Relaxed structures from a DFT study of these cases:
- a 2-atom Zn cluster on TiN(111), with a full layer of O in the places of the next N
- a single Zn adatom on TiN(111), with a full layer of O in the places of the next N
- a 3-atom Zn cluster on TiN(111), with a full layer of O in the places of the next N
- a 4-atom Zn cluster on TiN(111), with a full layer of O in the places of the next N
- a 5-atom Zn cluster on TiN(111), with a full layer of O in the places of the next N
- a 6-atom Zn cluster on TiN(111), with a full layer of O in the places of the next N

They can include metastable forms and reference structures, such as a clean host or a free molecule. Learned potentials proposed many of the starting structures, and made any amorphous part.

A slab (N36O24Ti48Zn2, net moment 0.4 μB), relaxed in RPBE with the first 48 atoms held:
110
Lattice="10.3475 0 0 -5.1737 8.9612 0 0 0 27.7" pbc="T T F"
O 1.725 0 2
O 6.898 0 2
O -0.862 1.494 2
O 4.311 1.494 2
O 1.725 2.987 2
O 6.898 2.987 2
O -0.862 4.481 2
O 4.311 4.481 2
O -3.449 5.974 2
O 1.725 5.974 2
O -0.862 7.468 2
O 4.311 7.468 2
Ti 3.449 0 2.95
Ti 8.623 0 2.95
Ti 0.862 1.494 2.95
Ti 6.036 1.494 2.95
Ti -1.725 2.987 2.95
Ti 3.449 2.987 2.95
Ti 0.862 4.481 2.95
Ti 6.036 4.481 2.95
Ti -1.725 5.974 2.95
Ti 3.449 5.974 2.95
Ti -4.312 7.468 2.95
Ti 0.862 7.468 2.95
N 0 0 4.17
N 5.174 0 4.17
N 2.587 1.494 4.17
N 7.761 1.494 4.17
N 0 2.987 4.17
N 5.174 2.987 4.17
N -2.587 4.481 4.17
N 2.587 4.481 4.17
N 0 5.974 4.17
N 5.174 5.974 4.17
N -2.587 7.468 4.17
N 2.587 7.468 4.17
Ti 1.725 0 5.389
Ti 6.898 0 5.389
Ti -0.862 1.494 5.389
Ti 4.311 1.494 5.389
Ti 1.725 2.987 5.389
Ti 6.898 2.987 5.389
Ti -0.862 4.481 5.389
Ti 4.311 4.481 5.389
Ti -3.449 5.974 5.389
Ti 1.725 5.974 5.389
Ti -0.862 7.468 5.389
Ti 4.311 7.468 5.389
N 8.621 0.002 6.645
N 0.861 1.491 6.645
N 6.036 1.493 6.64
N -1.722 2.988 6.645
N 3.448 2.985 6.636
N 0.861 4.481 6.64
N 6.038 4.481 6.636
N -1.722 5.974 6.645
N 3.448 5.976 6.636
N -4.311 7.469 6.64
N 0.861 7.471 6.645
N -1.727 8.959 6.645
Ti 5.171 0.006 7.884
Ti 2.592 1.503 7.879
Ti 7.757 1.499 7.884
Ti 0.006 2.988 7.884
Ti 5.174 2.987 7.864
Ti 2.587 4.481 7.864
Ti 7.75 4.481 7.879
Ti 0.006 5.973 7.884
Ti 5.174 5.974 7.863
Ti -2.591 7.462 7.884
Ti 2.592 7.458 7.879
Ti 5.171 8.955 7.884
N 6.895 0.006 9.144
N -0.862 1.494 9.145
N 4.318 1.482 9.129
N 1.711 2.987 9.129
N 6.905 2.975 9.129
N -0.855 4.481 9.144
N 4.311 4.481 9.102
N -3.442 5.986 9.129
N 1.711 5.974 9.129
N -0.862 7.468 9.145
N 4.318 7.48 9.129
N -3.453 8.955 9.144
Ti 3.436 2.965 10.294
Ti 6.062 4.481 10.294
Ti 3.437 5.997 10.294
Ti 8.612 0.007 10.406
Ti 0.862 1.482 10.405
Ti 6.025 1.513 10.4
Ti -1.714 2.994 10.406
Ti 0.884 4.481 10.4
Ti -1.713 5.969 10.406
Ti 6.025 7.449 10.401
Ti 0.862 7.481 10.406
Ti -1.735 8.955 10.405
O 5.169 0.009 11.372
O 2.587 1.494 11.36
O 7.756 1.502 11.372
O 0.01 2.987 11.372
O 5.133 3.058 11.447
O -2.588 4.481 11.36
O 2.668 4.481 11.446
O 5.133 5.904 11.447
O 0.01 5.974 11.372
O -2.592 7.459 11.372
O 2.587 7.467 11.36
O 5.169 8.952 11.372
Zn 4.312 4.481 12.846
Zn 4.307 4.472 15.365

A slab (N36O24Ti48Zn2, net moment 0.2 μB), relaxed in PBEsol with the first 48 atoms held:
110
Lattice="10.3475 0 0 -5.1737 8.9612 0 0 0 27.7" pbc="T T F"
O 1.725 0 2
O 6.898 0 2
O -0.862 1.494 2
O 4.311 1.494 2
O 1.725 2.987 2
O 6.898 2.987 2
O -0.862 4.481 2
O 4.311 4.481 2
O -3.449 5.974 2
O 1.725 5.974 2
O -0.862 7.468 2
O 4.311 7.468 2
Ti 3.449 0 2.95
Ti 8.623 0 2.95
Ti 0.862 1.494 2.95
Ti 6.036 1.494 2.95
Ti -1.725 2.987 2.95
Ti 3.449 2.987 2.95
Ti 0.862 4.481 2.95
Ti 6.036 4.481 2.95
Ti -1.725 5.974 2.95
Ti 3.449 5.974 2.95
Ti -4.312 7.468 2.95
Ti 0.862 7.468 2.95
N 0 0 4.17
N 5.174 0 4.17
N 2.587 1.494 4.17
N 7.761 1.494 4.17
N 0 2.987 4.17
N 5.174 2.987 4.17
N -2.587 4.481 4.17
N 2.587 4.481 4.17
N 0 5.974 4.17
N 5.174 5.974 4.17
N -2.587 7.468 4.17
N 2.587 7.468 4.17
Ti 1.725 0 5.389
Ti 6.898 0 5.389
Ti -0.862 1.494 5.389
Ti 4.311 1.494 5.389
Ti 1.725 2.987 5.389
Ti 6.898 2.987 5.389
Ti -0.862 4.481 5.389
Ti 4.311 4.481 5.389
Ti -3.449 5.974 5.389
Ti 1.725 5.974 5.389
Ti -0.862 7.468 5.389
Ti 4.311 7.468 5.389
N 8.621 0.002 6.598
N 0.862 1.491 6.598
N 6.036 1.493 6.595
N -1.722 2.988 6.598
N 3.448 2.986 6.591
N 0.861 4.481 6.595
N 6.037 4.481 6.591
N -1.722 5.973 6.598
N 3.448 5.976 6.591
N -4.311 7.469 6.595
N 0.861 7.471 6.598
N -1.727 8.959 6.598
Ti 5.171 0.007 7.807
Ti 2.591 1.501 7.803
Ti 7.756 1.499 7.807
Ti 0.007 2.988 7.807
Ti 5.174 2.986 7.789
Ti 2.586 4.481 7.789
Ti 7.752 4.48 7.803
Ti 0.007 5.973 7.807
Ti 5.174 5.975 7.788
Ti -2.592 7.462 7.807
Ti 2.591 7.46 7.802
Ti 5.171 8.954 7.807
N 6.894 0.008 9.037
N -0.862 1.494 9.037
N 4.319 1.48 9.021
N 1.709 2.987 9.021
N 6.907 2.974 9.021
N -0.853 4.481 9.037
N 4.312 4.481 8.995
N -3.441 5.988 9.021
N 1.709 5.975 9.021
N -0.862 7.468 9.037
N 4.319 7.482 9.021
N -3.454 8.954 9.036
Ti 3.431 6.006 10.15
Ti 3.431 2.955 10.15
Ti 6.073 4.481 10.15
Ti 8.613 0.009 10.268
Ti 0.861 1.482 10.267
Ti 6.026 1.512 10.262
Ti -1.712 2.993 10.267
Ti 0.883 4.481 10.262
Ti -1.711 5.97 10.268
Ti 0.861 7.481 10.267
Ti 6.026 7.451 10.262
Ti -1.734 8.954 10.267
O 5.169 0.008 11.203
O 2.587 1.494 11.193
O 7.757 1.502 11.203
O 0.009 2.987 11.203
O -2.588 4.481 11.192
O 0.009 5.975 11.203
O -2.591 7.459 11.203
O 2.588 7.467 11.192
O 5.169 8.953 11.203
O 5.13 3.063 11.285
O 2.674 4.481 11.285
O 5.13 5.899 11.285
Zn 4.312 4.481 12.524
Zn 4.308 4.468 14.931

A slab (N36O24Ti48Zn3), relaxed in r2SCAN+rVV10 with the first 48 atoms held:
111
Lattice="10.3475 0 0 -5.1737 8.9612 0 0 0 27.7" pbc="T T F"
O 1.725 0 2
O 6.898 0 2
O -0.862 1.494 2
O 4.311 1.494 2
O 1.725 2.987 2
O 6.898 2.987 2
O -0.862 4.481 2
O 4.311 4.481 2
O -3.449 5.974 2
O 1.725 5.974 2
O -0.862 7.468 2
O 4.311 7.468 2
Ti 3.449 0 2.95
Ti 8.623 0 2.95
Ti 0.862 1.494 2.95
Ti 6.036 1.494 2.95
Ti -1.725 2.987 2.95
Ti 3.449 2.987 2.95
Ti 0.862 4.481 2.95
Ti 6.036 4.481 2.95
Ti -1.725 5.974 2.95
Ti 3.449 5.974 2.95
Ti -4.312 7.468 2.95
Ti 0.862 7.468 2.95
N 0 0 4.17
N 5.174 0 4.17
N 2.587 1.494 4.17
N 7.761 1.494 4.17
N 0 2.987 4.17
N 5.174 2.987 4.17
N -2.587 4.481 4.17
N 2.587 4.481 4.17
N 0 5.974 4.17
N 5.174 5.974 4.17
N -2.587 7.468 4.17
N 2.587 7.468 4.17
Ti 1.725 0 5.389
Ti 6.898 0 5.389
Ti -0.862 1.494 5.389
Ti 4.311 1.494 5.389
Ti 1.725 2.987 5.389
Ti 6.898 2.987 5.389
Ti -0.862 4.481 5.389
Ti 4.311 4.481 5.389
Ti -3.449 5.974 5.389
Ti 1.725 5.974 5.389
Ti -0.862 7.468 5.389
Ti 4.311 7.468 5.389
N 3.451 0.003 6.606
N 8.626 0.001 6.608
N 0.862 1.498 6.611
N 6.039 1.494 6.611
N 3.448 2.989 6.614
N 8.62 2.987 6.614
N 0.862 4.48 6.61
N 6.035 4.477 6.615
N -1.727 5.973 6.607
N 3.45 5.97 6.611
N 0.866 7.467 6.606
N 6.035 7.467 6.607
Ti 0.004 0.002 7.817
Ti 2.589 1.487 7.832
Ti 7.765 1.486 7.838
Ti 0 2.993 7.836
Ti 5.173 2.978 7.829
Ti -2.584 4.489 7.836
Ti 2.579 4.482 7.839
Ti -0.003 5.974 7.81
Ti 5.177 5.978 7.827
Ti -2.587 7.471 7.819
Ti 2.593 7.47 7.825
Ti 0.001 8.96 7.819
N 1.717 0.001 9.048
N 6.903 0.017 9.049
N -0.869 7.463 9.038
N 4.316 1.499 9.069
N 9.48 1.495 9.067
N 1.731 3 9.067
N 6.896 2.984 9.077
N -0.856 4.479 9.071
N 4.313 4.478 9.075
N 1.732 5.96 9.054
N 6.892 5.96 9.05
N 4.306 7.468 9.063
Ti 3.438 0.012 10.237
Ti 0.866 1.529 10.233
Ti -1.747 5.968 10.241
Ti -4.291 7.441 10.218
Ti 0.901 7.472 10.171
Ti 6.029 1.481 10.309
Ti 3.432 2.98 10.322
Ti 8.613 2.984 10.327
Ti 0.854 4.479 10.306
Ti 6.026 4.472 10.323
Ti 3.455 5.977 10.326
Ti 3.427 8.956 10.279
O -2.589 4.487 11.247
O 2.581 7.463 11.247
O 0.01 0.005 11.344
O 2.574 1.468 11.265
O 7.763 1.487 11.255
O -0.006 2.99 11.255
O 5.169 2.978 11.251
O 2.586 4.491 11.253
O -0.009 6.049 11.34
O 5.177 5.981 11.25
O -2.575 7.482 11.284
O -0.008 8.886 11.307
Zn -0.376 7.367 12.797
Zn -4.357 8.878 13.079
Zn -2.305 8.084 13.87

A slab (N36O24Ti48Zn3), relaxed in r2SCAN+rVV10 with the first 48 atoms held:
111
Lattice="10.3475 0 0 -5.1737 8.9612 0 0 0 27.7" pbc="T T F"
O 1.725 0 2
O 6.898 0 2
O -0.862 1.494 2
O 4.311 1.494 2
O 1.725 2.987 2
O 6.898 2.987 2
O -0.862 4.481 2
O 4.311 4.481 2
O -3.449 5.974 2
O 1.725 5.974 2
O -0.862 7.468 2
O 4.311 7.468 2
Ti 3.449 0 2.95
Ti 8.623 0 2.95
Ti 0.862 1.494 2.95
Ti 6.036 1.494 2.95
Ti -1.725 2.987 2.95
Ti 3.449 2.987 2.95
Ti 0.862 4.481 2.95
Ti 6.036 4.481 2.95
Ti -1.725 5.974 2.95
Ti 3.449 5.974 2.95
Ti -4.312 7.468 2.95
Ti 0.862 7.468 2.95
N 0 0 4.17
N 5.174 0 4.17
N 2.587 1.494 4.17
N 7.761 1.494 4.17
N 0 2.987 4.17
N 5.174 2.987 4.17
N -2.587 4.481 4.17
N 2.587 4.481 4.17
N 0 5.974 4.17
N 5.174 5.974 4.17
N -2.587 7.468 4.17
N 2.587 7.468 4.17
Ti 1.725 0 5.389
Ti 6.898 0 5.389
Ti -0.862 1.494 5.389
Ti 4.311 1.494 5.389
Ti 1.725 2.987 5.389
Ti 6.898 2.987 5.389
Ti -0.862 4.481 5.389
Ti 4.311 4.481 5.389
Ti -3.449 5.974 5.389
Ti 1.725 5.974 5.389
Ti -0.862 7.468 5.389
Ti 4.311 7.468 5.389
N 3.453 0.001 6.61
N 0.864 1.496 6.605
N 6.035 1.492 6.609
N 3.451 2.986 6.613
N 8.62 2.989 6.605
N 0.862 4.483 6.61
N 6.031 4.479 6.61
N -1.725 5.976 6.607
N 3.446 5.971 6.614
N 0.864 7.465 6.613
N 6.035 7.466 6.606
N 3.448 8.958 6.606
Ti 0.001 -0.001 7.817
Ti 5.178 0.001 7.834
Ti 2.579 1.49 7.83
Ti 7.761 1.49 7.809
Ti -0.003 2.986 7.817
Ti 5.177 2.98 7.838
Ti -2.589 4.484 7.824
Ti 2.579 4.472 7.828
Ti -0.009 5.972 7.835
Ti 5.175 5.976 7.826
Ti -2.588 7.47 7.815
Ti 2.591 7.473 7.835
N 9.485 1.486 9.037
N -0.849 4.492 9.047
N 4.301 7.454 9.047
N -3.444 8.955 9.046
N 6.893 0.004 9.07
N 4.318 1.504 9.067
N 1.727 2.993 9.068
N 6.882 2.987 9.053
N 4.308 4.48 9.075
N -3.447 5.969 9.06
N 1.722 5.97 9.076
N -0.858 7.465 9.066
Ti 3.478 0.022 10.237
Ti 0.879 1.49 10.236
Ti -1.741 3.024 10.172
Ti 6.001 7.473 10.21
Ti 3.455 8.939 10.236
Ti 6.04 1.487 10.303
Ti 3.453 2.972 10.323
Ti 0.856 4.469 10.308
Ti 6.037 4.49 10.323
Ti -1.716 5.951 10.273
Ti 3.448 5.964 10.32
Ti 0.865 7.459 10.327
O 7.759 4.478 11.249
O 2.593 7.469 11.245
O 0.006 0.015 11.283
O 2.571 1.471 11.261
O 7.828 1.524 11.338
O -0.062 2.941 11.307
O 5.182 2.991 11.252
O 2.581 4.471 11.25
O -0.006 5.972 11.253
O 5.18 5.983 11.251
O -2.587 7.472 11.338
O 0.005 8.956 11.253
Zn 9.161 1.848 12.789
Zn -3.112 8.03 13.088
Zn 0.359 0.479 13.849

A slab (N36O24Ti48Zn3, net moment 0.5 μB), relaxed in r2SCAN+rVV10 with the first 48 atoms held:
111
Lattice="10.3475 0 0 -5.1737 8.9612 0 0 0 27.7" pbc="T T F"
O 1.725 0 2
O 6.898 0 2
O -0.862 1.494 2
O 4.311 1.494 2
O 1.725 2.987 2
O 6.898 2.987 2
O -0.862 4.481 2
O 4.311 4.481 2
O -3.449 5.974 2
O 1.725 5.974 2
O -0.862 7.468 2
O 4.311 7.468 2
Ti 3.449 0 2.95
Ti 8.623 0 2.95
Ti 0.862 1.494 2.95
Ti 6.036 1.494 2.95
Ti -1.725 2.987 2.95
Ti 3.449 2.987 2.95
Ti 0.862 4.481 2.95
Ti 6.036 4.481 2.95
Ti -1.725 5.974 2.95
Ti 3.449 5.974 2.95
Ti -4.312 7.468 2.95
Ti 0.862 7.468 2.95
N 0 0 4.17
N 5.174 0 4.17
N 2.587 1.494 4.17
N 7.761 1.494 4.17
N 0 2.987 4.17
N 5.174 2.987 4.17
N -2.587 4.481 4.17
N 2.587 4.481 4.17
N 0 5.974 4.17
N 5.174 5.974 4.17
N -2.587 7.468 4.17
N 2.587 7.468 4.17
Ti 1.725 0 5.389
Ti 6.898 0 5.389
Ti -0.862 1.494 5.389
Ti 4.311 1.494 5.389
Ti 1.725 2.987 5.389
Ti 6.898 2.987 5.389
Ti -0.862 4.481 5.389
Ti 4.311 4.481 5.389
Ti -3.449 5.974 5.389
Ti 1.725 5.974 5.389
Ti -0.862 7.468 5.389
Ti 4.311 7.468 5.389
N 3.447 0 6.608
N 8.626 0 6.603
N 0.866 1.493 6.612
N 6.034 1.496 6.603
N -1.724 2.989 6.608
N 3.447 2.99 6.612
N 0.86 4.478 6.612
N 6.034 4.484 6.612
N -1.726 5.971 6.612
N 3.45 5.973 6.608
N -4.308 7.468 6.612
N 0.861 7.465 6.603
Ti 5.173 0 7.807
Ti 10.338 0 7.824
Ti 2.594 1.492 7.83
Ti 7.761 1.493 7.805
Ti -0.006 2.981 7.829
Ti 5.178 2.979 7.824
Ti 2.584 4.488 7.83
Ti 7.758 4.473 7.83
Ti 0.004 5.982 7.825
Ti 5.168 5.98 7.83
Ti -2.579 7.469 7.83
Ti 2.587 7.467 7.807
N 6.898 0 9.025
N 1.73 0 9.071
N -0.856 1.506 9.055
N 4.298 1.493 9.055
N 1.724 2.987 9.071
N 6.906 2.999 9.055
N -0.865 4.476 9.071
N 4.309 4.486 9.071
N -3.449 5.974 9.071
N 1.732 5.963 9.055
N -0.876 7.469 9.055
N 4.318 7.455 9.055
Ti 8.659 0.001 10.197
Ti 6.018 1.525 10.197
Ti 0.844 7.437 10.197
Ti 3.474 0 10.305
Ti 0.878 1.489 10.314
Ti 3.448 3.003 10.313
Ti 8.612 2.968 10.306
Ti 0.851 4.473 10.312
Ti 6.024 4.492 10.314
Ti -1.726 5.96 10.312
Ti 3.436 5.997 10.305
Ti -4.297 7.475 10.313
O 10.345 0 11.236
O 2.598 1.495 11.246
O -0.005 2.976 11.246
O 5.176 2.985 11.236
O 2.58 4.49 11.246
O 7.753 4.47 11.246
O 0.001 5.976 11.237
O 5.169 5.985 11.246
O -2.575 7.467 11.246
O 5.262 0.001 11.314
O 7.717 1.418 11.315
O 2.543 7.544 11.315
Zn 6.899 0.002 12.62
Zn 1.711 8.941 14.982
Zn 1.683 8.908 17.541

A slab (N36O24Ti48Zn3), relaxed in RPBE with the first 48 atoms held:
111
Lattice="10.3475 0 0 -5.1737 8.9612 0 0 0 27.7" pbc="T T F"
O 1.725 0 2
O 6.898 0 2
O -0.862 1.494 2
O 4.311 1.494 2
O 1.725 2.987 2
O 6.898 2.987 2
O -0.862 4.481 2
O 4.311 4.481 2
O -3.449 5.974 2
O 1.725 5.974 2
O -0.862 7.468 2
O 4.311 7.468 2
Ti 3.449 0 2.95
Ti 8.623 0 2.95
Ti 0.862 1.494 2.95
Ti 6.036 1.494 2.95
Ti -1.725 2.987 2.95
Ti 3.449 2.987 2.95
Ti 0.862 4.481 2.95
Ti 6.036 4.481 2.95
Ti -1.725 5.974 2.95
Ti 3.449 5.974 2.95
Ti -4.312 7.468 2.95
Ti 0.862 7.468 2.95
N 0 0 4.17
N 5.174 0 4.17
N 2.587 1.494 4.17
N 7.761 1.494 4.17
N 0 2.987 4.17
N 5.174 2.987 4.17
N -2.587 4.481 4.17
N 2.587 4.481 4.17
N 0 5.974 4.17
N 5.174 5.974 4.17
N -2.587 7.468 4.17
N 2.587 7.468 4.17
Ti 1.725 0 5.389
Ti 6.898 0 5.389
Ti -0.862 1.494 5.389
Ti 4.311 1.494 5.389
Ti 1.725 2.987 5.389
Ti 6.898 2.987 5.389
Ti -0.862 4.481 5.389
Ti 4.311 4.481 5.389
Ti -3.449 5.974 5.389
Ti 1.725 5.974 5.389
Ti -0.862 7.468 5.389
Ti 4.311 7.468 5.389
N 3.451 0.004 6.638
N 8.626 0.001 6.641
N 0.862 1.497 6.643
N 6.039 1.494 6.644
N 3.448 2.989 6.646
N 8.621 2.987 6.646
N 0.862 4.48 6.642
N 6.036 4.478 6.646
N -1.726 5.973 6.64
N 3.45 5.971 6.643
N -4.312 7.468 6.639
N 0.865 7.467 6.639
Ti 0.003 0.002 7.87
Ti 2.588 1.488 7.887
Ti 7.767 1.487 7.892
Ti -0.001 2.992 7.891
Ti 5.173 2.98 7.882
Ti -2.583 4.486 7.887
Ti 2.581 4.484 7.891
Ti -0.001 5.975 7.866
Ti 5.175 5.978 7.88
Ti -2.587 7.472 7.875
Ti 2.591 7.47 7.881
Ti 0.002 8.96 7.874
N 1.718 0.002 9.123
N 6.901 0.015 9.124
N 4.316 1.499 9.141
N 9.482 1.496 9.142
N 1.729 2.998 9.141
N 6.897 2.984 9.149
N -0.857 4.477 9.143
N 4.313 4.478 9.147
N 1.731 5.962 9.13
N 6.891 5.96 9.12
N -0.866 7.466 9.114
N 4.308 7.467 9.135
Ti 3.44 0.009 10.335
Ti 0.867 1.521 10.336
Ti -1.744 5.97 10.328
Ti -4.291 7.447 10.312
Ti 0.892 7.474 10.276
Ti 6.03 1.482 10.401
Ti 3.435 2.982 10.411
Ti 8.614 2.983 10.416
Ti 0.857 4.475 10.396
Ti 6.028 4.474 10.412
Ti 3.454 5.979 10.412
Ti 3.427 8.956 10.368
O 2.581 1.478 11.382
O 7.763 1.487 11.382
O -0.005 2.991 11.381
O 5.17 2.98 11.376
O -2.589 4.487 11.37
O 2.587 4.489 11.378
O 5.178 5.981 11.376
O -2.575 7.475 11.403
O 2.588 7.465 11.374
O -0.01 8.895 11.437
O -0.015 6.043 11.476
O -5.169 8.959 11.485
Zn -0.426 7.312 13.018
Zn -4.536 8.777 13.345
Zn -2.396 8.014 14.196

A slab (N36O24Ti48Zn3), relaxed in PBEsol with the first 48 atoms held:
111
Lattice="10.3475 0 0 -5.1737 8.9612 0 0 0 27.7" pbc="T T F"
O 1.725 0 2
O 6.898 0 2
O -0.862 1.494 2
O 4.311 1.494 2
O 1.725 2.987 2
O 6.898 2.987 2
O -0.862 4.481 2
O 4.311 4.481 2
O -3.449 5.974 2
O 1.725 5.974 2
O -0.862 7.468 2
O 4.311 7.468 2
Ti 3.449 0 2.95
Ti 8.623 0 2.95
Ti 0.862 1.494 2.95
Ti 6.036 1.494 2.95
Ti -1.725 2.987 2.95
Ti 3.449 2.987 2.95
Ti 0.862 4.481 2.95
Ti 6.036 4.481 2.95
Ti -1.725 5.974 2.95
Ti 3.449 5.974 2.95
Ti -4.312 7.468 2.95
Ti 0.862 7.468 2.95
N 0 0 4.17
N 5.174 0 4.17
N 2.587 1.494 4.17
N 7.761 1.494 4.17
N 0 2.987 4.17
N 5.174 2.987 4.17
N -2.587 4.481 4.17
N 2.587 4.481 4.17
N 0 5.974 4.17
N 5.174 5.974 4.17
N -2.587 7.468 4.17
N 2.587 7.468 4.17
Ti 1.725 0 5.389
Ti 6.898 0 5.389
Ti -0.862 1.494 5.389
Ti 4.311 1.494 5.389
Ti 1.725 2.987 5.389
Ti 6.898 2.987 5.389
Ti -0.862 4.481 5.389
Ti 4.311 4.481 5.389
Ti -3.449 5.974 5.389
Ti 1.725 5.974 5.389
Ti -0.862 7.468 5.389
Ti 4.311 7.468 5.389
N 3.451 0.003 6.593
N 8.626 0.001 6.595
N 0.862 1.497 6.598
N 6.038 1.494 6.598
N 3.447 2.988 6.6
N 8.62 2.988 6.6
N 0.862 4.481 6.596
N 6.036 4.478 6.601
N -1.726 5.973 6.594
N 3.45 5.971 6.597
N -4.312 7.468 6.594
N 0.865 7.468 6.593
Ti 0.003 0.001 7.798
Ti 5.175 -0.001 7.8
Ti 2.588 1.489 7.81
Ti 7.765 1.487 7.814
Ti 0 2.993 7.812
Ti 5.172 2.979 7.805
Ti -2.584 4.487 7.812
Ti 2.58 4.482 7.815
Ti -0.002 5.974 7.792
Ti 5.177 5.978 7.805
Ti -2.587 7.471 7.8
Ti 2.593 7.47 7.803
N 1.718 0.001 9.016
N 6.903 0.016 9.015
N 4.315 1.499 9.035
N 9.48 1.496 9.032
N 1.729 3.001 9.032
N 6.896 2.983 9.041
N -0.857 4.479 9.036
N 4.313 4.477 9.04
N 1.732 5.961 9.021
N 6.892 5.96 9.016
N -0.868 7.464 9.008
N 4.308 7.468 9.029
Ti 0.9 7.473 10.137
Ti 3.437 0.011 10.196
Ti 0.867 1.529 10.192
Ti -1.747 5.968 10.198
Ti -4.292 7.44 10.178
Ti 3.424 8.956 10.234
Ti 6.031 1.484 10.263
Ti 3.434 2.98 10.275
Ti 8.615 2.984 10.279
Ti 0.857 4.476 10.259
Ti 6.027 4.472 10.275
Ti 3.455 5.978 10.277
O 2.574 1.47 11.224
O 7.763 1.488 11.211
O -0.004 2.99 11.211
O 5.17 2.979 11.207
O -2.589 4.485 11.202
O 2.587 4.489 11.208
O 5.177 5.979 11.206
O -2.576 7.481 11.249
O 2.584 7.464 11.206
O 0.006 0.006 11.302
O -0.01 6.042 11.301
O -0.008 8.892 11.266
Zn -0.393 7.361 12.742
Zn -4.355 8.879 13.033
Zn -2.301 8.104 13.829

A slab (N36O24Ti48Zn3, net moment 0.4 μB), relaxed in RPBE with the first 48 atoms held:
111
Lattice="10.3475 0 0 -5.1737 8.9612 0 0 0 27.7" pbc="T T F"
O 1.725 0 2
O 6.898 0 2
O -0.862 1.494 2
O 4.311 1.494 2
O 1.725 2.987 2
O 6.898 2.987 2
O -0.862 4.481 2
O 4.311 4.481 2
O -3.449 5.974 2
O 1.725 5.974 2
O -0.862 7.468 2
O 4.311 7.468 2
Ti 3.449 0 2.95
Ti 8.623 0 2.95
Ti 0.862 1.494 2.95
Ti 6.036 1.494 2.95
Ti -1.725 2.987 2.95
Ti 3.449 2.987 2.95
Ti 0.862 4.481 2.95
Ti 6.036 4.481 2.95
Ti -1.725 5.974 2.95
Ti 3.449 5.974 2.95
Ti -4.312 7.468 2.95
Ti 0.862 7.468 2.95
N 0 0 4.17
N 5.174 0 4.17
N 2.587 1.494 4.17
N 7.761 1.494 4.17
N 0 2.987 4.17
N 5.174 2.987 4.17
N -2.587 4.481 4.17
N 2.587 4.481 4.17
N 0 5.974 4.17
N 5.174 5.974 4.17
N -2.587 7.468 4.17
N 2.587 7.468 4.17
Ti 1.725 0 5.389
Ti 6.898 0 5.389
Ti -0.862 1.494 5.389
Ti 4.311 1.494 5.389
Ti 1.725 2.987 5.389
Ti 6.898 2.987 5.389
Ti -0.862 4.481 5.389
Ti 4.311 4.481 5.389
Ti -3.449 5.974 5.389
Ti 1.725 5.974 5.389
Ti -0.862 7.468 5.389
Ti 4.311 7.468 5.389
N 3.448 0 6.64
N 8.625 0 6.636
N 0.865 1.493 6.645
N 6.035 1.496 6.636
N -1.724 2.988 6.64
N 3.448 2.99 6.645
N 0.86 4.478 6.645
N 6.034 4.483 6.645
N -1.726 5.971 6.645
N 3.45 5.973 6.64
N -4.308 7.468 6.644
N 0.861 7.466 6.636
Ti 5.174 0 7.863
Ti 10.338 0 7.879
Ti 2.594 1.493 7.885
Ti 7.761 1.493 7.862
Ti -0.004 2.981 7.884
Ti 5.178 2.979 7.879
Ti 2.584 4.487 7.884
Ti 7.758 4.474 7.884
Ti 0.005 5.983 7.879
Ti 5.17 5.98 7.884
Ti -2.58 7.468 7.884
Ti 2.587 7.468 7.863
N 1.731 0 9.144
N 6.898 0 9.101
N -0.856 1.505 9.129
N 4.298 1.494 9.129
N 1.724 2.987 9.145
N 6.905 2.999 9.129
N -0.866 4.475 9.144
N 4.308 4.487 9.144
N -3.449 5.974 9.145
N 1.731 5.963 9.129
N -0.876 7.468 9.129
N 4.318 7.456 9.129
Ti 8.651 0 10.293
Ti 6.022 1.518 10.293
Ti 0.848 7.444 10.294
Ti 3.471 0 10.399
Ti 0.875 1.488 10.406
Ti 3.449 3.001 10.406
Ti 8.613 2.97 10.399
Ti 0.852 4.474 10.405
Ti 6.025 4.489 10.406
Ti -1.725 5.962 10.405
Ti 3.438 5.993 10.399
Ti -4.3 7.474 10.405
O 5.254 0 11.445
O 10.346 0 11.362
O 7.72 1.424 11.445
O 2.597 1.494 11.374
O -0.005 2.978 11.374
O 5.175 2.986 11.363
O 2.582 4.489 11.374
O 7.755 4.472 11.374
O 0.001 5.976 11.363
O 5.169 5.983 11.374
O -2.577 7.468 11.374
O 2.547 7.538 11.445
Zn 6.899 0.001 12.835
Zn 1.716 8.943 15.291
Zn 1.699 8.907 18.012
